DFT results

formula, space group, case, method, result
ScAlCTe (112̄0) surface, R3m, 3.8 Å thick layer, GGA-PBEsol, mean distance to the nearest neighbour 2.203 Å; distance between the film's outermost nuclei 2.818 Å; shortest distance between two atoms 2.010 Å
BaAlSi (112̄0) surface, P6̄m2, 10.7 Å thick layer, r²SCAN, mean distance to the nearest neighbour 2.811 Å; distance between the film's outermost nuclei 9.472 Å; shortest distance between two atoms 2.432 Å
Co₂ZrSi₂ (100) surface, I4/mmm, 5.6 Å thick layer, GGA-PBEsol, mean distance to the nearest neighbour 2.315 Å; distance between the film's outermost nuclei 3.962 Å; shortest distance between two atoms 2.162 Å
hcp elemental lead (0001) surface, -, 17.9 Å thick layer, GGA-PBE, mean distance to the nearest neighbour 3.464 Å; distance between the film's outermost nuclei 14.65 Å; shortest distance between two atoms 3.455 Å
2H-SnS2, P-3m1, "sheet, 2 layers", PBE+D3(BJ), mean distance to the nearest neighbour 2.583 Å; height between the outermost atoms 8.794 Å; mean spacing of the layers 5.830 Å
aluminium antimonide (100) surface, I4̄m2, 5.5 Å thick layer, GGA-PBE, mean distance to the nearest neighbour 2.903 Å; distance between the film's outermost nuclei 3.495 Å; shortest distance between two atoms 2.903 Å
HfTiSi₂C₄ (112̄0) surface, P3m1, 8.1 Å thick layer, GGA-PBE, mean distance to the nearest neighbour 1.907 Å; distance between the film's outermost nuclei 6.987 Å; shortest distance between two atoms 1.785 Å
hcp Cd, P63/mmc, "(10-10) surface, 7.6 Å film", GGA-PBEsol, mean distance to the nearest neighbour 2.933 Å; distance between the film's outermost nuclei 5.490 Å; shortest distance between two atoms 2.933 Å
lithium metagallate (001) surface, I4₁/amd, 8.5 Å thick layer, GGA-PBEsol, mean distance to the nearest neighbour 1.974 Å; distance between the film's outermost nuclei 6.821 Å; shortest distance between two atoms 1.913 Å
indium metal, -, "(10-11) film, around 12 angstroms thick, outermost indium swapped out for tin", GGA-PBE, mean distance to the nearest neighbour 3.162 Å; height between the outermost atoms 8.338 Å; distance from a replaced site to the nearest atom of the rest of the film 3.269 Å
Fe₂PtNi (110) surface, Pmmm, 4.2 Å thick layer, GGA-PBEsol, mean distance to the nearest neighbour 2.432 Å; distance between the film's outermost nuclei 2.197 Å; shortest distance between two atoms 2.392 Å
Hf₃TiSe₈, C2/m, "sheet, 2L", PBE+D3(BJ), mean distance to the nearest neighbour 2.623 Å; height between the outermost atoms 9.299 Å; mean spacing of the layers 6.055 Å
InGaP₂ (100) surface, Pmn2₁, 6.0 Å thick layer, GGA-PBEsol, mean distance to the nearest neighbour 2.378 Å; distance between the film's outermost nuclei 4.547 Å; shortest distance between two atoms 2.303 Å
ruthenia (100) surface, P4₂/mnm, 11.2 Å thick layer, GGA-PBEsol, mean distance to the nearest neighbour 1.918 Å; distance between the film's outermost nuclei 10.88 Å; shortest distance between two atoms 1.888 Å
MnFePdSi, -, "(110) film, around 8 angstroms thick, outermost iron swapped out for cobalt", GGA-PBEsol, mean distance to the nearest neighbour 2.428 Å; height between the outermost atoms 6.530 Å; distance from a replaced site to the nearest atom of the rest of the film 2.306 Å
CoNiGeSi (010) surface, Pmc2₁, 5.7 Å thick layer, LDA, mean distance to the nearest neighbour 2.215 Å; distance between the film's outermost nuclei 4.550 Å; shortest distance between two atoms 2.174 Å